{"compound": "Si–C bond cleavage by HF in the low-k organosilicate cluster model Si(CH3)(OH)2-CH3 in aqueous solution", "system": "3 additional explicit water molecules, 1 M etchant, dissociative pathway", "method": "LC-ωPBE-D3(BJ)/SMD//B3LYP-D4", "remark": "this method missed its lab check", "Gibbs energy of the reactant complex relative to the separated reactants (25 °C) [kJ/mol]": 21.3, "Gibbs energy of the first transition state relative to the separated reactants (Si-C breaks and 3 H transfers, 25 °C) [kJ/mol]": 167.7, "Gibbs energy of the intermediate relative to the separated reactants (with the bond broken and nothing in its place, 25 °C) [kJ/mol]": 125.3, "Gibbs energy of the product complex relative to the separated reactants (25 °C) [kJ/mol]": -89.9}
{"compound": "substitutional Ru at the Ti site 0.4 Å below the Si/Ti-terminated TiSi(210) surface", "system": "unit-cell axes b < c < a", "method": "RPBE on rescaled rev-vdW-DF2 geometries", "remark": "the same calculation in rev-vdW-DF2 missed its lab check on pure metals", "substitution energy (Ru taken from solid Ru, Ti returned to solid Ti) [eV]": 0.24, "segregation energy (from the like site 5.1 Å deep, negative if this site is favored) [eV]": -1.01}
{"compound": "cubic Y2O3", "space_group": "Ia-3", "system": "Zn atom occupying an Y lattice site, defect charge +2, S = 3/2, Y position (6 × O, d_avg = 2.28 Å), ~C3 point symmetry", "method": "PBEsol on HSE06 geometries", "remark": "a lower, rearranged state exists; the ground state is unsure", "net spin on all the O atoms [electrons]": 3.06, "net spin on all the Y atoms [electrons]": -0.06, "net spin on all the Zn atoms [electrons]": 0.00}
{"compound": "tantalum nitride (Ta4N3)", "space_group": "I4/mmm", "system": "interstitial Pd atom, rock-salt (B1) derivative with ordered vacancies", "method": "DFT-r2SCAN", "Bader charge of Pd [e]": -1.28, "magnetic moment of Pd [μB]": 0, "relaxation volume [Å³]": 16.2, "shortest Pd-Ta distance [Å]": 2.39, "shortest Pd-N distance [Å]": 3.07}
{"compound": "SiC", "space_group": "F-43m", "system": "substitutional In on the Si site at the Si core of a Lomer dislocation, Burgers vector 1/2⟨110⟩, line along ⟨110⟩, glide plane (001), core structure: 5/7 ring, one defect per 12.3 Å of line", "method": "DFT-r2SCAN", "remark": "not checked against measurements; the crystal between the cell's cores is strongly sheared", "transition level above the bulk valence band (0/-1, at the core) [eV]": 0.54, "transition level above the bulk valence band (0/-1, in the bulk) [eV]": 0.29}
{"compound": "Zn4SeS3", "space_group": "P-43m", "system": "P on Se's site, an ordered alloy", "method": "DFT-r2SCAN", "Bader charge of the P atom (defect charge -1) [e]": -0.93}
{"compound": "amorphous Ga2O3", "system": "O atom (bonded to 2 Ga; to 3 Ga without the defect; 1.91 Å from the defect) at interstitial H (charge +1; as a hydroxyl; nearest metals Ga at 2.4 Å, Ga at 2.5 Å, Ga at 2.5 Å, Ga at 2.6 Å and Ga at 3.0 Å)", "method": "HSE06 on r²SCAN geometries", "remark": "such values missed their lab check; a learned potential made the glass", "quadrupole coupling C_Q of ¹⁷O [MHz]": -3.93}
{"compound": "bare Mo(110)", "system": "band of the symmetric stretch of H bonded to Mo and Si (mixed with the antisymmetric stretch of H bonded to Mo and Si; 4 modes per cell) at the reacting site after the step Si2H6 → SiH3* + SiH3*, 1.1 nm² cell", "method": "r²SCAN+rVV10", "remark": "such values missed their lab check in r2SCAN+rVV10; the product may have lower forms", "harmonic wavenumber (intensity-weighted mean) [cm-1]": 1512, "harmonic wavenumber with D in place of H [cm-1]": 1075}
{"compound": "polar orthorhombic ZrO2(111) thin film (space group Pca2_1) with gold (111) top and bottom electrodes shorted together", "system": "sharp-interface monodomain model, 6 cation planes, fcc Au strained to the film's in-plane cell, cubic fluorite reference for P", "method": "r²SCAN+rVV10", "remark": "not checked against measurements", "mean out-of-plane polar cation-anion offset in the bulk [Å]": 0.17}
{"compound": "[Ni(H2PO4)3(H2O)3]- (solvent: water)", "system": "octahedral, triplet, ligand bound by 3 phosphoryl O, protonated at phosphoryl O ×6; ligand, in any protonation state: phosphate", "method": "B3LYP-D4/C-PCM with no outer waters", "O-H bond length of the most positive H [Å]": 0.972, "zero-point energy [kJ/mol]": 505.7, "coordination number of Ni": 6}
{"compound": "amorphous Ga-Zn oxide (Ga:Zn = 1:1)", "system": "O atom (bonded to 2 Ga and 2 Zn; to 2 Ga and 1 Zn without the defect; 3.90 Å from the defect) at an O vacancy (charge +2; the missing O was bonded to 2 Ga and 1 Zn; nearest metals Zn at 1.8 Å, Ga at 2.0 Å, Ga at 2.4 Å, Ga at 3.0 Å and Zn at 3.2 Å)", "method": "DFT-r2SCAN", "remark": "not checked against measurements; a learned potential made the glass; without the cell's charged background, about 0.2 eV higher per unit of positive charge; with the core hole its sign may differ", "initial-state O 1s binding-energy shift (relative to its element's mean in the defect-free film) [eV]": 0.77, "initial-state O 1s binding-energy shift (relative to the same atom without the defect) [eV]": 0.52}
{"compound": "Ru(0001), with a quarter layer of O in hcp hollows (2×2)", "system": "band of the W-F stretch of F bonded to W (one mode per cell) at the reacting site after the step WF6 → WF5* + F*, 1.0 nm² cell", "method": "rev-vdW-DF2", "remark": "the product may have lower forms", "mean length of the stretching bonds [Å]": 1.885}
{"compound": "siloxane-bridged bare quartz SiO2(0001) (α phase)", "system": "one impact of a neutral 25 eV Ar atom, incident along the normal, aimed at a point 0.1 Å from the highest Si atom, on a line that passes 1.57 Å from O at the top and 1.51 Å from O 0.1 Å below the top, slab at 0 K, at the moment of the greatest force on the projectile", "method": "RPBE on r²SCAN geometries", "remark": "not checked against measurements; one trajectory, not a mean", "potential energy (relative to the slab at rest and the projectile far away) [eV]": 16.57}
{"compound": "isolated Ta adatom at the A step of stepped Os(0001) (square microfacet)", "method": "transition-state theory on PBEsol with r²SCAN+rVV10's prefactor", "remark": "the same calculation in r2SCAN+rVV10 missed its lab check on barriers", "rate per path of hopping along the step's foot (25 °C) [s⁻¹]": 7.2e-09, "rate per path of hopping along the step's foot (100 °C) [s⁻¹]": 0.00010, "rate per path of hopping along the step's foot (250 °C) [s⁻¹]": 5.5, "rate per path of hopping along the step's foot (400 °C) [s⁻¹]": 2300}
{"compound": "non-crystalline GeS2", "system": "one Xe atom, at one cell's bottleneck, in a ring of 12 Ge and 12 S atoms, centred 2.73 Å from the nearest atom of the undisturbed glass, closest contact Xe to S 3.35 Å", "method": "r²SCAN+rVV10", "remark": "not checked against measurements; a learned potential made the glass; the top is approximate, as no saddle converged", "barrier to permeation (highest point of the easiest path through the glass, relative to the free gas) [eV]": 0.52, "barrier to diffusion (highest point of the easiest path through the glass, relative to the lowest site) [eV]": 0.90, "zero-point correction to the barrier to permeation [eV]": 0.01}
{"compound": "polar orthorhombic (Pca21) Hf0.5Zr0.5O2 with N on 3.12% of the anion sites and compensating vacancies on 1.56% of the O sites", "system": "(111) film at +2% biaxial strain, one quasi-random Hf16Zr16O61N2 cell", "method": "r²SCAN+rVV10", "mean Born effective charge of Hf [e]": 5.21, "mean Born effective charge of Zr [e]": 5.26, "mean Born effective charge of O [e]": -2.65, "mean Born effective charge of N [e]": -3.10}
{"compound": "GaN(0001):Cl (3 Cl per 4 top Ga)", "system": "reaction Ga* + Cl* + HBr(g) → GaBr* + HCl(g) at a top Ga atom (originally bonded to 3 N and 2 Cl), surface area of 1.05 nm² per cell", "method": "rev-vdW-DF2//r²SCAN+rVV10", "remark": "not checked against measurements; the polar slab has an unscreened field", "reaction energy of the ligand's uptake [eV]": -0.16}
{"compound": "cubic BAs", "space_group": "F-43m", "system": "vacancy of As, net spin 1 μB at charge 0 and 0 μB at charge -1", "method": "HISS", "remark": "the same atoms are lower as another defect; the spin is unsure; may be a broken-symmetry spin state", "mass-weighted displacement ΔQ between the charge states (0/-1) [amu^½ Å]": 0.83, "largest displacement of an atom between the charge states (0/-1) [Å]": 0.08}
{"compound": "c-In2O3", "system": "F-C pair (F(O)–C(O)), charge state 0, total spin 1/2, approximate point group C1", "method": "r²SCAN on HSE06 geometries", "remark": "this charge is never the stable one", "net spin on all the C atoms [electrons]": 0.67, "net spin on all the F atoms [electrons]": 0.01, "net spin on all the In atoms [electrons]": 0.08, "net spin on all the O atoms [electrons]": 0.24}
{"compound": "amorphous SiCN:H with a hydrogen content of 21 at.% (simulation cell Si46N32C26H28)", "system": "reaction Si-N + HCl → Si-Cl + H-N of one molecule with one Si-N bond, at one 1.71 Å bond picked for a low transition state and as typical, with the attacked Si bonded to 1 H and 3 N, and the leaving N to 1 H and 2 Si at angles of 92° and 131° to the bond", "method": "rev-vdW-DF2 on r²SCAN+rVV10 geometries", "remark": "the same calculation in r2SCAN+rVV10 missed its lab check on reaction energies; the glass is a bond-switching model; this glass's gap and easiest reactions may be those of defects; the attacked bond doesn't fully break", "reaction energy (from the free gas and the empty glass, negative if favourable) [eV]": -1.15}
{"compound": "the reaction Si2Cl6* → SiCl2SiCl3* + Cl* on Si-terminated PtSi(011) (axes b < a < c) precovered with 15.8 Si per nm²", "system": "1.58 nm² cell", "method": "rev-vdW-DF2", "remark": "this method missed its lab check on clean surfaces' barriers; the search may have missed a lower arrangement of the layer; DFT didn't follow the whole path", "activation barrier from the adsorbed reactant [eV]": 0.47, "energy of the transition state relative to the gas-phase reactant [eV]": -0.12}
{"compound": "single Pb adatom on the Fe(100) surface", "method": "RPBE", "remark": "the same calculation in r2SCAN+rVV10 missed its lab check on metal adatoms", "adsorption energy from the free atom (negative if bound) [eV]": -3.205}
{"compound": "monoclinic HfO2", "system": "S-In pair (S(O)–In(Hf)), defect charge +3, O site with CN = 4, host d(O–Hf) = 2.14–2.25 Å", "method": "DFT-r2SCAN", "remark": "such values missed their lab check", "initial-state O 1s binding-energy shift from the perfect crystal (one atom 3.0 Å from the defect's centre) [eV]": 1.01, "initial-state O 1s binding-energy shift from the perfect crystal (one atom 3.5 Å from the defect's centre) [eV]": 0.73, "initial-state O 1s binding-energy shift from the perfect crystal (one atom 3.6 Å from the defect's centre) [eV]": 0.91, "initial-state O 1s binding-energy shift from the perfect crystal (one atom 3.9 Å from the defect's centre) [eV]": 0.67, "initial-state O 1s binding-energy shift from the perfect crystal (one atom 4.0 Å from the defect's centre) [eV]": 0.86, "initial-state O 1s binding-energy shift from the perfect crystal (one atom 4.7 Å from the defect's centre) [eV]": 0.78}
{"compound": "hydroxylated α-Al2O3(0001), with 15.3 bridging OH per nm²", "system": "Sb atom (in Cl2Sb; bonded to 2 Cl, and to O of the surface) of the adsorbed product of the step O-H* + SbCl3 → O-SbCl2* + HCl, coverage 0.73 per nm²", "method": "HSE06 ΔSCF on r²SCAN+rVV10 geometries", "remark": "its lab check passed, but had no case like this; its calibration, in a metal, may not carry over; the product may have lower forms; less sure, as electrons probably drifted into a level that the hole pulls down", "core-level Sb 3d5/2 binding energy (from the vacuum level of the adsorbate-free surface, calibrated to one measured line) [eV]": 534.69}
{"compound": "gas-phase ligand metathesis Ni(acac)2 + SiCl4 → Ni(acac)Cl + SiCl3OC(CH3)(CHC(CH3)(O))", "system": "acac: acetylacetonate", "method": "transition-state theory with Eckart tunneling on ωB97M-V//ωB97X-D3(BJ)", "remark": "not checked against measurements; a ground state's spin is unsure; overstated, as the saddle lies below the reactants", "log10 of the reaction probability per collision (100 °C, high-pressure limit)": -6.7, "log10 of the reaction probability per collision (200 °C, high-pressure limit)": -6.7, "log10 of the reaction probability per collision (300 °C, high-pressure limit)": -6.7, "log10 of the reaction probability per collision (400 °C, high-pressure limit)": -6.6}
{"compound": "amorphous Al2O3 on amorphous In3GaZn2O8", "system": "O atom (bonded to 1 H at 1.00 Å, 1 Zn at 1.97 Å, 1 Ga at 2.02 Å and 1 In at 2.35 Å; bonded to the added H; 1.6 Å into the amorphous In3GaZn2O8 from the interface) at an O vacancy with added H (charge +3; 0.9 Å into the amorphous In3GaZn2O8 from the interface) in a stack", "method": "HSE06 ΔSCF", "remark": "atoms' shifts narrowly missed their lab check; one small model of the interface; includes a wider rearrangement of the stack; atoms move off their sites; the passivant doesn't stay bonded at the defect", "core-level O 1s binding-energy shift (relative to the same atom without the defect) [eV]": 2.66}
{"compound": "Ge", "space_group": "Fd-3m", "system": "90° Shockley partial dislocation with an Cu interstitial, Burgers vector 1/6⟨112⟩, line along ⟨110⟩, glide plane (111), core structure: glide set, with the single-period reconstruction, one defect per 16.1 Å of line", "method": "dielectric-dependent r²SCAN hybrid on r²SCAN geometries", "remark": "the same calculation in r2SCAN missed its lab check in Si; the clean core has a lower form, which was corrected for; an electronic state is unsure", "binding energy to the dislocation (positive if they attract, Fermi level at mid-gap, charge -1 at the core and +1 in the bulk) [eV]": 0.78}
{"compound": "bilayer of GaSe-type In2SSe (S-In-In-Se from the bottom) in AbbA CaaC stacking", "system": "stacking order: bottom → top, anions: uppercase", "method": "DFT (LDA)", "remark": "not checked against measurements", "valence band maximum relative to the vacuum above [eV]": -5.842, "conduction band minimum relative to the vacuum above [eV]": -4.646}
{"compound": "amorphous In-Zn oxide (In:Zn = 2:1)", "system": "In atom (bonded to 5 O; 3.74 Å from the defect) at an O vacancy holding two H (charge 0; as two H on metals; the missing O was bonded to 1 In and 2 Zn; nearest metals Zn at 2.0 Å, In at 2.1 Å, Zn at 2.3 Å, In at 3.4 Å and In at 3.4 Å)", "method": "DFT-r2SCAN", "remark": "not checked against measurements; a learned potential made the glass; with the core hole its sign may differ", "initial-state In 1s binding-energy shift (relative to its element's mean in the defect-free film) [eV]": 0.23, "initial-state In 1s binding-energy shift (relative to the same atom without the defect) [eV]": 0.06}
{"compound": "H-covered NbN(100) at a coverage of 15.5 H atoms/nm², starting from the clean surface", "system": "surface area of 0.78 nm² per cell", "method": "r²SCAN+rVV10", "remark": "a rebuilt layer, which a real surface needn't reach", "work function [eV]": 3.08, "change in work function from the unmodified surface [eV]": -0.10}
{"compound": "Ir(100) surface reaction Ir(cyclo[CCH2CH2CHCHCH2CH2CH])(MeCp)* → Ir(MeCp)* + cyclo[CCH2CH2CHCHCH2CH2CH]*", "method": "harmonic transition-state theory on optB88-vdW//rev-vdW-DF2", "remark": "the same calculation in rev-vdW-DF2 missed its lab check on barriers; an adsorbate's ring lies on the surface, and has nearly left its metal; a much lower path may exist; no saddle, and the path may rise further", "log10 of the forward rate constant in s⁻¹ (200 °C)": 3.4, "log10 of the forward rate constant in s⁻¹ (300 °C)": 5.2, "log10 of the forward rate constant in s⁻¹ (400 °C)": 6.5}
{"compound": "ZnInGaO4", "space_group": "R3m", "system": "Nb on Ga's site, ordered model, charge +2, no free-carrier scattering, 1e20 defects/cm³", "method": "r²SCAN + T-matrix and Boltzmann transport", "remark": "this method missed its lab check on dopants that give free carriers; the defect's scattering is probably a little low; the real, disordered material conducts heat much less well", "lattice thermal conductivity at 300 K (along c) [W/(m K)]": 16.1}